Simulation summary

According to PBE+D3(BJ), Ag2CdGeO4 in P-3m1 has a heat of formation of -0.63 eV/atom.